magnesium cadmium mercury sulfide MgCd₄Hg₃S₈ (P3m1) by optB86b-vdW -> theoretical max. energy gap near E_F 0.341 eV, theoretical HOMO-LUMO energy gap ΔE_HL 0.341 eV
yttrium scandium nitride YScN₂ (C2), C-for-N substitution (site 1 of 3), 1 out of 24 by HSE -> theoretical max. energy gap near E_F 0.706 eV, theoretical HOMO-LUMO energy gap ΔE_HL 0.000 eV
chalcopyrite AgAlS2 (I-42d), Pb substituting for Ag, 1 in 8 by LDA -> theoretical max. energy gap near E_F 1.370 eV, theoretical HOMO-LUMO energy gap ΔE_HL 0.000 eV; vs measured: undoped AgAlS2 (chalcopyrite, I-42d): band gap 3.13 eV
magnesium zinc telluride MgZn₂Te₃ (Cmc2₁), neutral Zn vacancy (site 1 of 2), calculated in a cell of 24 atoms by HSE (remark: doubtful: a hybrid seldom loses a moment, so this one has probably kept a false state from its start) -> theoretical max. energy gap near E_F 2.151 eV, theoretical HOMO-LUMO energy gap ΔE_HL 0.000 eV, net spin magnetic moment per cell 0.000 μ_B, largest atomic spin magnetic moment 0.081 μ_B
GaGeNaO₄ (I-4), S-for-O substitution, 1 out of 20 by RS-DDH -> theoretical max. energy gap near E_F 6.058 eV, theoretical HOMO-LUMO energy gap ΔE_HL 6.058 eV
ringwoodite (magnesium orthosilicate) by HSE -> theoretical max. energy gap near E_F 6.998 eV, theoretical HOMO-LUMO energy gap ΔE_HL 6.998 eV; vs measured: Mg2SiO4 (forsterite, Pnma): band gap 8.7 eV (300 K, normal-incidence specular reflectance)
molybdenum triiodide (Pmmn), neutral Mo self-interstitial, calculated in a cell of 32 atoms by HSE -> theoretical max. energy gap near E_F 1.747 eV, theoretical HOMO-LUMO energy gap ΔE_HL 1.747 eV, net spin magnetic moment per cell 0.000 μ_B, largest atomic spin magnetic moment 2.394 μ_B
Cd6HgS4Se3 (R3m), neutral S interstitial, 42-atom cell by rSCAN -> theoretical max. energy gap near E_F 0.614 eV, theoretical HOMO-LUMO energy gap ΔE_HL 0.614 eV